DFT results

Crystal	Space group	System	Method	Remark	Result
La4SnSe3	I4/mmm	-	HISS	-	density of states within about 0.2 eV of the Fermi level 0.329 states/eV per atom; shear modulus (Hill average) 38.53 GPa; Young's modulus (Hill average) 97.00 GPa; elastic constant C11 163.4 GPa; elastic constant C12 18.01 GPa; elastic constant C13 18.53 GPa
Ti$_{2}$NbSi$_{2}$	P4/mbm	+1.5% [110] uniaxial strain	r²SCAN	-	density of states within about 0.2 eV of the Fermi level 0.445 states/eV per atom; energy relative to the unstrained cell 2.973 meV/atom; uniaxial stress, positive in tension 4.097 GPa
ZrTi2W	P4/mmm	-	r²SCAN	-	density of states within about 0.2 eV of the Fermi level 1.487 states/eV per atom; mean Fermi velocity 2.977 10⁵ m/s; Drude plasma energy (mean over directions) 4.975 eV; Drude plasma energy (in the basal plane) 5.416 eV; Drude plasma energy (along c) 3.947 eV; resistivity times mean free path, ρλ (mean over directions) 6.830 10⁻¹⁶ Ω m²
MgZrRhZn	F-43m	-	r²SCAN	-	density of states within about 0.2 eV of the Fermi level 0.646 states/eV per atom; mean Fermi velocity 4.442 10⁵ m/s; Drude plasma energy (mean over directions) 4.614 eV; resistivity times mean free path, ρλ (mean over directions) 10.92 10⁻¹⁶ Ω m²
Cd$_{4}$S$_{2}$SeTe	P4mm	-	LAK	-	density of states within about 0.2 eV of the Fermi level 0.086 states/eV per atom
TaRh$_{2}$Al	P4/mmm	constrained to the WRh$_{2}$Al lattice	OFR2	-	density of states within about 0.2 eV of the Fermi level 0.455 states/eV per atom; mean Fermi velocity 6.473 10⁵ m/s
TaRhCoCu	F-43m	-	HISS	-	density of states within about 0.2 eV of the Fermi level 0.116 states/eV per atom
Cu2IrHg	P4/mmm	-	r²SCAN	-	density of states within about 0.2 eV of the Fermi level 0.536 states/eV per atom; mean Fermi velocity 4.650 10⁵ m/s
Au$_{2}$CuSn	R3m	under biaxial strain of -1% in the (10$\bar{1}$0) plane	vdW-DF-cx	-	density of states within about 0.2 eV of the Fermi level 0.357 states/eV per atom; mean Fermi velocity 9.390 10⁵ m/s; mean in-plane stress, positive in tension -0.354 GPa
ZrTiZn	I4mm	-	WC	-	density of states within about 0.2 eV of the Fermi level 1.126 states/eV per atom; mean Fermi velocity 2.705 10⁵ m/s
BaPd$_{2}$Sb	R$\bar{3}$m	-	BEEF-vdW	-	density of states within about 0.2 eV of the Fermi level 0.541 states/eV per atom; mean Fermi velocity 4.955 10⁵ m/s
BaNi	P63/mmc	-	PBEsol	-	density of states within about 0.2 eV of the Fermi level 0.775 states/eV per atom; shear modulus (Hill average) 14.63 GPa; Young's modulus (Hill average) 39.28 GPa; elastic constant C11 57.09 GPa; elastic constant C12 33.88 GPa; elastic constant C13 24.25 GPa
TaTiW6	P4/mmm	-	HSE06	doubtful	density of states within about 0.2 eV of the Fermi level 0.521 states/eV per atom
Lu2S	P63mc	-	r²SCAN	-	density of states within about 0.2 eV of the Fermi level 0.798 states/eV per atom; Drude plasma energy (mean over directions) 2.396 eV; Drude plasma energy (in the basal plane) 2.312 eV; Drude plasma energy (along c) 2.557 eV; resistivity times mean free path, ρλ (mean over directions) 22.38 10⁻¹⁶ Ω m²; resistivity times mean free path, ρλ (in the basal plane) 20.45 10⁻¹⁶ Ω m²
Zr2Ir	I4/mmm	-	PBEsol	-	density of states within about 0.2 eV of the Fermi level 0.696 states/eV per atom; mean Fermi velocity 4.061 10⁵ m/s; Drude plasma energy (mean over directions) 4.352 eV; Drude plasma energy (in the basal plane) 4.244 eV; Drude plasma energy (along c) 4.560 eV; resistivity times mean free path, ρλ (mean over directions) 11.55 10⁻¹⁶ Ω m²
ZrWSi	Ima2	-	GAM	-	density of states within about 0.2 eV of the Fermi level 0.532 states/eV per atom; Drude plasma energy (mean over directions) 2.761 eV; resistivity times mean free path, ρλ (mean over directions) 24.71 10⁻¹⁶ Ω m²